| Compound | Method | Remark | Result |
|---|---|---|---|
| Y₀.₈Pr₀.₂O₁.₅/Si insulator-semiconductor interface | r²SCAN | a learned potential made the glass; this method failed its lab check | insulator density 5.183 g/cm³; insulator's optical permittivity 3.825 |
| Sb(0001) (R3̄m)/BN(110) (F4̄3m) | r2SCAN+rVV10 with HSE06 band edges | this method failed a lab check: a barrier's change between two metals on one substrate | electron barrier 1.84 eV; hole barrier 3.95 eV |
| PbZrO₃(100) (Pbam)/Ag₂O(110) (Pn3̄m) stack | r2SCAN+rVV10 | - | work of separation 1.35 J/m²; shortest distance across 2.08 Å; interface dipole -0.32 eV |
| NiSi₂(110)/1L MoS₂ | r2SCAN+rVV10 with HSE06 band edges | this method failed a lab check: a barrier's change between two contacts, against spectra | electron barrier 0.704 eV; hole barrier 1.374 eV |